Calculated properties

one adsorbed iron atom at a step with a triangular microfacet (B type) on the (0001) surface of hafnium was studied in DFT-PBEsol (remark: the adatom is metastable, as it's lower once it enters or rearranges the surface; functionals disagree on its spin), where its energy at the step's foot relative to the terrace equals -0.939 eV.

Within r²SCAN+rVV10, the isolated Al adatom on Rh(111) at an A step (square microfacet) (remark: the slab's magnetism may be an artefact) is found to have an energy at the step's foot relative to the terrace of -1.186 eV.

one adsorbed aluminum atom at a step with a triangular microfacet (B type) on the (111) surface of platinum was studied in DFT-PBEsol, where its energy at the step's foot relative to the terrace equals -0.860 eV.

the isolated Sn adatom on Pd(111) at an A step (square microfacet) was studied in DFT-PBEsol, where its energy at the step's foot relative to the terrace equals -0.920 eV.

one adsorbed gold atom at a step with a triangular microfacet (B type) on the (0001) surface of zinc was studied in DFT-PBEsol (remark: the adatom is metastable, as it's lower once it enters or rearranges the surface), where its energy at the step's foot relative to the terrace equals -1.034 eV.

the isolated Ag adatom on Re(0001) at an A step (square microfacet) was studied in r²SCAN+rVV10, where its energy at the step's foot relative to the terrace equals -0.558 eV.

Within RPBE, a single Nb adatom at a close-packed step of Ta(110) is found to have an energy at the step's foot relative to the terrace of -1.177 eV.

Within DFT-PBEsol, a single Zr adatom at a close-packed step of W(110) is found to have an energy at the step's foot relative to the terrace of -0.921 eV.

a single Mo adatom at a B step (with a triangular microfacet) of fcc Co(111) was studied in RPBE (remark: the adatom is metastable, as it's lower once it enters or rearranges the surface; functionals disagree on its spin), where its energy at the step's foot relative to the terrace equals -0.426 eV.

one adsorbed gold atom at a step with a triangular microfacet (B type) on the (111) surface of silver was studied in r²SCAN+rVV10, where its energy at the step's foot relative to the terrace equals -0.632 eV.